Simulation summary

Crystal & System & Theory & Remark & Result \\
\hline
a-InGaZnO4 & Zn atom (bonded to 4 O; 2.33 Å from the defect) at interstitial H (charge -1; as H on metal; nearest metals Ga at 1.8 Å, In at 2.0 Å, Zn at 2.3 Å, Ga at 2.9 Å and In at 3.2 Å) & HSE06 on r2SCAN geometries & such values missed their lab check; a learned potential made the glass; usually not the lowest form at this charge; includes a lasting rearrangement of the glass & ⁶⁷Zn quadrupole coupling constant (C_Q) -18.0 MHz \\
amorphous multicomponent oxide with In, Ga and Zn cations in a mole ratio of 4:2:3 & Zn atom (bonded to 5 O; 3.22 Å from the defect) at interstitial H (charge -1; as H on metal; nearest metals In at 1.9 Å, In at 1.9 Å, Ga at 2.8 Å, Ga at 2.9 Å and In at 3.2 Å) & HSE06 on r2SCAN geometries & such values missed their lab check; a learned potential made the glass; usually not the lowest form at this charge & ⁶⁷Zn quadrupole coupling constant (C_Q) 14.7 MHz \\
amorphous In-Ga-Zn oxide (In:Ga:Zn = 1:1:4) & Zn atom (bonded to 3 O and 1 H; to 4 O without the defect; 1.72 Å from the defect) at an O vacancy holding one H (charge -1; as H on metal; the missing O was bonded to 2 Ga and 1 Zn; nearest metals Ga at 1.8 Å, Zn at 1.9 Å, Ga at 2.7 Å, Ga at 3.1 Å and Ga at 3.4 Å) & LAK on r2SCAN geometries & such values missed their lab check; a learned potential made the glass; it may ionize in a larger cell; metals trap two of the electrons, and in HSE06 such forms are almost never as stable as charge +1 & ⁶⁷Zn quadrupole coupling constant (C_Q) 20.5 MHz \\
amorphous indium zinc oxide with an atomic In:Zn ratio of 1:1 & Zn atom (bonded to 4 O; 3.73 Å from the defect) at interstitial H (charge -1; as a hydroxyl; nearest metals Zn at 2.5 Å, Zn at 2.6 Å, Zn at 2.7 Å, In at 2.8 Å and Zn at 3.0 Å) & DFT (r2SCAN) & such values missed their lab check; a learned potential made the glass; it may ionize in a larger cell; metals trap two of the electrons, and in HSE06 such forms are almost never as stable as charge +1; includes a lasting rearrangement of the glass & ⁶⁷Zn quadrupole coupling constant (C_Q) 25.5 MHz; EFG asymmetry parameter η 0.81 \\
amorphous indium zinc oxide with an atomic In:Zn ratio of 1:2 & Zn atom (bonded to 5 O; 3.29 Å from the defect) at interstitial H (charge +1; as a hydroxyl; nearest metals Zn at 2.5 Å, Zn at 2.6 Å, In at 2.6 Å, In at 2.6 Å and Zn at 2.8 Å) & HSE06 on r2SCAN geometries & such values missed their lab check; a learned potential made the glass & ⁶⁷Zn quadrupole coupling constant (C_Q) -18.1 MHz \\
amorphous multicomponent oxide with In, Ga and Zn cations in a mole ratio of 3:1:1 & Zn atom (with a share of the trapped electrons; neighbours O at 1.95, 1.99 and 2.11 Å; nearest metal Ga at 2.34 Å; 3.88 Å from the defect) at interstitial H (charge -1; as a hydroxyl; nearest metals Zn at 2.3 Å, Zn at 2.4 Å, Ga at 2.5 Å, Ga at 2.6 Å and In at 2.6 Å) & HSE06 on r2SCAN geometries & such values missed their lab check; a learned potential made the glass; it may ionize in a larger cell; metals trap two of the electrons, and in HSE06 such forms are almost never as stable as charge +1 & ⁶⁷Zn quadrupole coupling constant (C_Q) 22.2 MHz; EFG asymmetry parameter η 0.83 \\
amorphous In-Ga-Zn oxide (In:Ga:Zn = 5:1:6) & Zn atom (bonded to 4 O at 1.94 to 2.12 Å), defect-free, quenched sample 2 & LAK on r2SCAN geometries & such values missed their lab check; a learned potential made the glass; the sign means little, as η is near 1 & ⁶⁷Zn quadrupole coupling constant (C_Q) 28.1 MHz \\
amorphous multicomponent oxide with In, Ga and Zn cations in a mole ratio of 3:1:2 & Zn atom (bonded to 4 O; 2.30 Å from the defect) at interstitial H (charge -1; as a hydroxyl; nearest metals Zn at 2.3 Å, Zn at 2.5 Å, In at 2.8 Å, In at 2.8 Å and Zn at 2.9 Å) & LAK on r2SCAN geometries & such values missed their lab check; a learned potential made the glass; it may ionize in a larger cell; metals trap two of the electrons, and in HSE06 such forms are almost never as stable as charge +1 & ⁶⁷Zn quadrupole coupling constant (C_Q) 18.4 MHz \\
amorphous Ga-Zn oxide (Ga:Zn = 1:5) & Zn atom (bonded to 4 O; 3.61 Å from the defect) at interstitial H (charge -1; as H on metal; nearest metals Zn at 1.6 Å, Zn at 1.8 Å, Zn at 1.9 Å, Zn at 3.3 Å and Zn at 3.4 Å) & HSE06 on r2SCAN geometries & such values missed their lab check; a learned potential made the glass; usually not the lowest form at this charge & ⁶⁷Zn quadrupole coupling constant (C_Q) 16.5 MHz \\
amorphous multicomponent oxide with In, Ga and Zn cations in a mole ratio of 2:1:2 & Zn atom (neighbours O at 1.89, 2.00, 2.01 and 2.13 Å; nearest metal Zn at 2.99 Å; 3.56 Å from the defect) at interstitial H (charge +1; as a hydroxyl; nearest metals Ga at 2.3 Å, Zn at 2.5 Å, In at 2.5 Å, Ga at 2.6 Å and Zn at 2.9 Å) & DFT (r2SCAN) & such values missed their lab check; a learned potential made the glass & ⁶⁷Zn quadrupole coupling constant (C_Q) 26.8 MHz; EFG asymmetry parameter η 0.36 \\
amorphous gallium zinc oxide with an atomic Ga:Zn ratio of 1:1 & Zn atom (bonded to 4 O at 1.91 to 2.08 Å), defect-free, melt-quenched sample 1 & LAK on r2SCAN geometries & such values missed their lab check; a learned potential made the glass & ⁶⁷Zn quadrupole coupling constant (C_Q) -25.3 MHz \\
amorphous multicomponent oxide with In, Ga and Zn cations in a mole ratio of 2:3:1 & Zn atom (bonded to 4 O; 3.79 Å from the defect) at an O vacancy (charge 0; the missing O was bonded to 1 In and 2 Ga; nearest metals In at 1.4 Å, Ga at 2.0 Å, Ga at 2.5 Å, Zn at 3.5 Å and Ga at 3.5 Å) & LAK on r2SCAN geometries & such values missed their lab check; a learned potential made the glass & ⁶⁷Zn quadrupole coupling constant (C_Q) 17.8 MHz \\
amorphous indium zinc oxide with an atomic In:Zn ratio of 2:1 & Zn atom (bonded to 4 O; 3.13 Å from the defect) at interstitial H (charge +1; as a hydroxyl; nearest metals Zn at 2.4 Å, Zn at 2.5 Å, In at 2.6 Å, In at 2.7 Å and In at 2.9 Å) & LAK on r2SCAN geometries & such values missed their lab check; a learned potential made the glass & ⁶⁷Zn quadrupole coupling constant (C_Q) 17.5 MHz \\
amorphous multicomponent oxide with In, Ga and Zn cations in a mole ratio of 1:3:6 & Zn atom (bonded to 3 O; 3.81 Å from the defect) at an O vacancy (charge 0; the missing O was bonded to 2 Ga and 1 Zn; nearest metals Ga at 1.3 Å, Ga at 1.7 Å, Zn at 2.3 Å, Ga at 3.1 Å and Zn at 3.1 Å) & LAK on r2SCAN geometries & such values missed their lab check; a learned potential made the glass & ⁶⁷Zn quadrupole coupling constant (C_Q) 56.2 MHz \\
amorphous multicomponent oxide with In, Ga and Zn cations in a mole ratio of 2:1:1 & Zn atom (bonded to 4 O at 1.97 to 2.01 Å), defect-free, melt-quenched sample 5 & DFT (r2SCAN) & such values missed their lab check; a learned potential made the glass & ⁶⁷Zn quadrupole coupling constant (C_Q) -9.7 MHz; EFG asymmetry parameter η 0.56 \\
amorphous indium zinc oxide with an atomic In:Zn ratio of 1:3 & Zn atom (bonded to 3 O; to 4 O without the defect; 1.34 Å from the defect) at an O vacancy holding one H (charge -1; as H on metal; the missing O was bonded to 4 Zn; nearest metals Zn at 1.3 Å, Zn at 1.7 Å, Zn at 1.7 Å, Zn at 2.8 Å and In at 3.3 Å) & LAK on r2SCAN geometries & such values missed their lab check; a learned potential made the glass; it may ionize in a larger cell; metals trap two of the electrons, and in HSE06 such forms are almost never as stable as charge +1; includes a lasting rearrangement of the glass & ⁶⁷Zn quadrupole coupling constant (C_Q) 31.8 MHz \\
amorphous Ga-Zn oxide (Ga:Zn = 1:2) & Zn atom (bonded to 4 O; 2.83 Å from the defect) at interstitial H (charge -1; as H on metal; nearest metals Ga at 1.6 Å, Zn at 1.8 Å, Zn at 2.8 Å, Ga at 2.9 Å and Ga at 2.9 Å) & LAK on r2SCAN geometries & such values missed their lab check; a learned potential made the glass; usually not the lowest form at this charge & ⁶⁷Zn quadrupole coupling constant (C_Q) 19.8 MHz \\
amorphous multicomponent oxide with In, Ga and Zn cations in a mole ratio of 5:1:3 & Zn atom (bonded to 4 O; 3.07 Å from the defect) at an O vacancy (charge 0; the missing O was bonded to 2 In and 2 Zn; nearest metals In at 1.4 Å, Zn at 1.8 Å, Zn at 2.6 Å, In at 2.6 Å and Zn at 3.1 Å) & HSE06 on r2SCAN geometries & such values missed their lab check; a learned potential made the glass & ⁶⁷Zn quadrupole coupling constant (C_Q) 17.2 MHz \\
amorphous In-Ga-Zn oxide (In:Ga:Zn = 1:3:2) & Zn atom (neighbours O at 1.92, 1.96 and 1.98 Å; H at 1.76 Å; nearest metal Ga at 2.96 Å; 1.76 Å from the defect) at interstitial H (charge -1; as H on metal; nearest metals Zn at 1.8 Å, In at 1.8 Å, Ga at 2.6 Å, Zn at 2.9 Å and Zn at 3.0 Å) & HSE06 on r2SCAN geometries & such values missed their lab check; a learned potential made the glass; usually not the lowest form at this charge & ⁶⁷Zn quadrupole coupling constant (C_Q) 29.3 MHz; EFG asymmetry parameter η 0.61 \\